DFT results

Compound & Symmetry & System & Theory & Nearest-neighbour distance dNN of C (neighbour: Te), charge +2 [Å] & C off-site displacement, q = +2 [Å] & Nearest-neighbour distance dNN of C (neighbour: Te), charge -1 [Å] & C off-site displacement, q = -1 [Å] & Nearest-neighbour distance dNN of C (neighbour: Mg), charge -2 [Å] & C off-site displacement, q = -2 [Å] \\
\hline
Mg3CdTe4 & P-43m & C on Mg's site, an ordered alloy & hybrid DFT (HSE06) & 2.25 & 0.06 & 2.15 & 1.83 & 2.18 & 2.13 \\